First-principles data

O vacancy near the interface of SiO<sub>2</sub> with the polar basal-plane faces of 4H-SiC, model 3, 1.9 Å into the amorphous SiO2 from interface 1, the Si face, (0001), of 4H-SiC against SiO2, total charge 0, reaction: Si-Si + H2 → Si-H + H-Si by HSE06 + transition-state theory with a kT/h prefactor (remark: one path at one site in one model; not checked against measurements) → zero-point-corrected log10 of the reverse reaction rate in s⁻¹ at 125 °C -19.1, zero-point-corrected log10 of the reverse reaction rate in s⁻¹ at 400 °C -5.8
Si_2O≡Si dangling bond near the Si(001)/HfO<sub>2</sub> interface, 0.4 Å into the Si from interface 1, the upper (001) face of Si against HfO2, total charge 0, reaction: Si• + H2S → Si-SH + H by HSE06 + transition-state theory with a kT/h prefactor (remark: one path at one site in one model; the bonds that change differ from those named; the released atom ends up bonded, not free; not checked against measurements) → zero-point-corrected log10 of the reverse reaction rate in s⁻¹ at 125 °C 9.2, zero-point-corrected log10 of the reverse reaction rate in s⁻¹ at 400 °C 10.9
an O vacancy near the interface of amorphous La2O3 on amorphous HfO2, 0.5 Å into the amorphous HfO2 from interface 1, total charge 0, reaction: the O vacancy + H2 → 2 H on its cations by HSE06 + transition-state theory with a kT/h prefactor (remark: one path at one site in one model; may include a change elsewhere in the stack; a lower spin state wasn't relaxed; not checked against measurements) → zero-point-corrected log10 of the reverse reaction rate in s⁻¹ at 125 °C -31.4, zero-point-corrected log10 of the reverse reaction rate in s⁻¹ at 400 °C -13.0
a Si dangling bond (backed by one Ge, one O and one Si) near the interface of HfO2/SiO2 on Si0.5Ge0.5(001) strained to Si, 0.7 Å into the Si0.5Ge0.5 from interface 1, the upper (001) face of Si0.5Ge0.5 against SiO2, total charge +1, reaction: Si-H + H on an anion → bare Si + H2 by r2SCAN + transition-state theory with a kT/h prefactor (remark: one path at one site in one model; the same calculation in HSE06 missed its lab check) → zero-point-corrected log10 of the reverse reaction rate in s⁻¹ at 125 °C 8.6, zero-point-corrected log10 of the reverse reaction rate in s⁻¹ at 400 °C 10.6